Computed values

compound	space group	system	functional	remark	principal titanium-47 hyperfine parameter closest to zero [MHz]	principal titanium-47 hyperfine parameter of intermediate magnitude [MHz]	principal titanium-47 hyperfine parameter of greatest magnitude [MHz]	core correction A_1c to the isotropic ⁴⁷Ti HFCC [MHz]
rutile TiO2	No. 136	point defect Rh_Ti, charge 0, spin 1/2, about C2h symmetry, nucleus: Ti with 6 O at 1.92 to 1.99 Å, 3.58 Å from the atom with the most spin, mean of 4 alike	hybrid DFT (HSE06)	hardly checked against measurements for such a metal	0.56	0.68	0.73	-0.04